Simulation summary

a Si dangling bond (backed by one Ge, one O and one Si) near the interface of HfO2/SiO2 on Si0.5Ge0.5(001) strained to Si, 0.4 Å into the Si0.5Ge0.5 from interface 4, the lower (001) face of Si0.5Ge0.5 against SiO2, total charge 0, reaction: Si• + H2O → Si-OH + H by HISS (remark: one path at one site in one model; the released atom ends up bonded, not free; not checked against measurements) -> energy of the transition state relative to the neutral dangling bond alone and H2O in the gas 0.30 eV, energy of the final state relative to the neutral dangling bond alone and H2O in the gas -1.49 eV